Simulation summary

a-HfO2 (6.7 OH/nm²), (cyclopentadienyl)tris(dimethylamido)hafnium adsorbed on a full inhibitor layer of 1,2,4-triazole (bound by triazole + OH* → C2H2N3* + H2O; 4.2 per nm²), less one molecule per cell,, 1.19 nm² cell, gas at 10 Pa
functional: transition-state theory on r2SCAN+rVV10
remark: not checked against measurements; one patch of a glass that a learned potential made; with estimated vibrations
log10 of the equilibrium fractional coverage by the intact molecule, ignoring reactions (250 °C): -6.5